{"formula": "RbNbCl6", "sg": "C2/c, monoclinic", "xc": "r²SCAN+rVV10", "C11 [GPa]": 34.0, "C12 [GPa]": 8.9, "C13 [GPa]": 7.8, "C22 [GPa]": 27.4, "C23 [GPa]": 9.7, "C33 [GPa]": 33.2}
{"formula": "La2Ni3RhAs4", "sg": "P-4m2", "xc": "r2SCAN meta-GGA", "closest Ni–As contact distance [Å]": 2.39, "closest Rh–As contact distance [Å]": 2.51, "closest La–As contact distance [Å]": 3.19}
{"formula": "KCe2CuS5", "sg": "I4/mcm, tetragonal", "xc": "HSE06 hybrid DFT", "computed bandgap energy [eV]": 0.92}
{"formula": "Ni2IrGa3", "sg": "P4/mmm", "xc": "r2SCAN meta-GGA", "computed band gap with SOC [eV]": 0.00}